DFT results

When Al₄O₁₂Si₃ [P-1, #2] is calculated with r²SCAN, the ΔEf is -3.13 eV atom⁻¹.